Within DFT (PBEsol), neutral H_i in beryllium monoxide in P6_3/m (in the beryllium-rich limit, using a cell of 36 atoms) is found to have an E_form of 2.40 eV.

Neutral Sn_Hf (site 1 of 2) in Hf2TaSnS8 in P3m1 (48-atom cell, chemical potentials of the pure elements) was studied in PET-OMAD-S (machine-learned potential) (remark: doubtful: it includes the strain energy of another functional's geometry), where its E_form equals 3.94 eV.

Neutral Zn_Pd in SrPdZnGa2 in I-4m2 (25-atom cell, chemical potentials of the pure elements) was studied in HSE06 hybrid DFT (remark: doubtful: it includes the strain energy of another functional's geometry), where its E_form equals 0.89 eV.

Within mBEEF, neutral V_Si (site 5 of 5) in GeSi11 in P31m (in the silicon-rich limit, using a cell of 36 atoms) (remark: doubtful: it includes the strain energy of another functional's geometry) is found to have an E_form of 4.04 eV.

Within r2SCAN meta-GGA, neutral Al_In (site 1 of 2) in InGa2AlP4 in Amm2 (32-atom cell, chemical potentials of the pure elements) is found to have an E_form of -0.84 eV.

Neutral V_Rh (5-fold site) in CaRh2Ge2 in P4/nmm (30-atom cell, chemical potentials of the pure elements) was studied in HSE06 hybrid DFT (remark: doubtful: it includes the strain energy of another functional's geometry), where its E_form equals 1.72 eV.

Neutral V_Ge (3-fold site) in Ge2SbSe3 in P-1 (36-atom cell, chemical potentials of the pure elements) was studied in rVV10, where its E_form equals 1.30 eV.

Within DFT (PBEsol), neutral V_Nb (site 3 of 3) in Nb3Mo4 in R3m (in the molybdenum-rich limit, using a cell of 28 atoms) is found to have an E_form of 3.85 eV.

A neutral Mn vacancy in CsLiMnTe2 in I-4m2 (45-atom cell, from the pure elements) was studied in r2SCAN+rVV10 (remark: not the ground state; doubtful: it includes the strain energy of another functional's geometry), where its E_form equals 2.40 eV.

Within r2SCAN meta-GGA, a neutral Sc vacancy in Sc4MoAl3 in I4/mmm (32-atom cell, from the pure elements) is found to have an E_form of 3.10 eV.

Within DFT (PBEsol), neutral P_Ga (site 2 of 3) in InGa3P3As in R3m (32-atom cell, chemical potentials of the pure elements) (remark: doubtful) is found to have an E_form of 2.24 eV.

Within SOGGA, neutral V_N (site 5 of 6) in HfZrTi4N6 in P3m1 (48-atom cell, chemical potentials of the pure elements) (remark: doubtful: it includes the strain energy of another functional's geometry) is found to have an E_form of 2.81 eV.

Neutral V_S in HfSnS2 in R-3m (36-atom cell, chemical potentials of the pure elements) was studied in r2SCAN meta-GGA (remark: doubtful: it includes the strain energy of another functional's geometry), where its E_form equals 3.82 eV.

Neutral V_Sr in SrZnSbF in P4/nmm (32-atom cell, chemical potentials of the pure elements) was studied in HSE06 hybrid DFT (remark: doubtful: it includes the strain energy of another functional's geometry), where its E_form equals 3.91 eV.

A neutral Ti interstitial in Nb3TiC2Ge2 in P3m1 (32-atom cell, from the pure elements) was studied in r2SCAN meta-GGA, where its E_form equals 1.71 eV.

Within AM05, a neutral S vacancy in Hg2SSe in I-42d (32-atom cell, from the pure elements) (remark: doubtful: it includes the strain energy of another functional's geometry) is found to have an E_form of 3.48 eV.

Neutral V_As in InB3P2As2 in Amm2 (72-atom cell, chemical potentials of the pure elements) was studied in r2SCAN meta-GGA, where its E_form equals -0.41 eV.

Neutral V_Se in TiSnSe2Te2 in P2/m (24-atom cell, chemical potentials of the pure elements) was studied in DFT-LDA (remark: doubtful: it includes the strain energy of another functional's geometry), where its E_form equals 0.77 eV.

Neutral O_i in La8SiBi5 in I-4 (28-atom cell, chemical potentials of the pure elements) was studied in optPBE-vdW (remark: doubtful: it includes the strain energy of another functional's geometry), where its E_form equals -4.96 eV.

Within DFT (PBEsol), neutral V_Sn in ScZnSn in Pnma (24-atom cell, chemical potentials of the pure elements) is found to have an E_form of 1.49 eV.

Neutral V_O (site 9 of 10) in In2SiO5 in P-1 (32-atom cell, chemical potentials of the pure elements) was studied in r2SCAN meta-GGA, where its E_form equals 5.46 eV.

Neutral V_Al in TiAuAl2 in P4/mmm (32-atom cell, chemical potentials of the pure elements) was studied in r2SCAN meta-GGA, where its E_form equals 2.10 eV.

Within r2SCAN+rVV10, neutral Si_i in Ca3Cu4Si2 in C2/m (27-atom cell, chemical potentials of the pure elements) is found to have an E_form of 0.10 eV.

Within r2SCAN+rVV10, neutral F_i in TiMo3Te8 in Pmm2 (24-atom cell, chemical potentials of the pure elements) is found to have an E_form of -2.24 eV.

Neutral vanadium on the zirconium site in HfZrV4 in F-43m (24-atom cell, chemical potentials of the pure elements) was studied in PET-OMat-S (machine-learned potential), where its E_form equals 0.40 eV.

Within SG4, neutral B_i in MoSi in P4/nmm (in the molybdenum-rich limit, using a cell of 32 atoms) (remark: doubtful: it includes the strain energy of another functional's geometry) is found to have an E_form of 0.89 eV.

A neutral Fe-on-Rh antisite in FeRh2Al3 in P4/mmm (24-atom cell, from the pure elements) was studied in PET-OMat-S (machine-learned potential), where its E_form equals 1.67 eV.

Within r2SCAN+D3(BJ), neutral Mo_i in Sr4MoAlO8 in Cmmm (28-atom cell, chemical potentials of the pure elements) (remark: doubtful: it includes the strain energy of another functional's geometry) is found to have an E_form of 7.29 eV.

Within DFT-LDA, neutral Ir_Ti in TiTaIr2 in P4/mmm (32-atom cell, chemical potentials of the pure elements) (remark: doubtful: it includes the strain energy of another functional's geometry) is found to have an E_form of 0.48 eV.

Neutral Zn_Si (site 2 of 3) in Ru6ZnSi5 in C2/m (24-atom cell, chemical potentials of the pure elements) was studied in r2SCAN meta-GGA, where its E_form equals 1.11 eV.

Within TM, neutral V_Ge in SnGe4SiN8 in I-4 (28-atom cell, chemical potentials of the pure elements) (remark: doubtful: it includes the strain energy of another functional's geometry) is found to have an E_form of 7.46 eV.

Within DFT (PBEsol), a neutral Ca vacancy (5-fold site) in Ca5Ge3 in I4/mcm (32-atom cell, Ge-rich) is found to have an E_form of 1.53 eV.